Computed values

With r2SCAN meta-GGA, we obtain for neutral V_N (site 5 of 8) in monoclinic ordered In₀.₃₇₅Al₀.₆₂₅N [#8] (48-atom cell) a max. displacement of host atoms of 0.194 Å.
With r2SCAN meta-GGA, we obtain for neutral Cᵢ in orthorhombic Co₃Mo₄ [#65] (28-atom cell) a max. displacement of host atoms of 0.493 Å.
Calculations on neutral Seᵢ in rhombohedral ordered Mg₀.₂Cd₀.₄Zn₀.₄Se [#160] (40-atom cell) with r2SCAN meta-GGA yield a max. displacement of host atoms of 1.161 Å.
Calculations on neutral Cᵢ in cubic Ga₃Se₄ [#215] (28-atom cell) with DFT (PBEsol) yield a max. displacement of host atoms of 1.278 Å.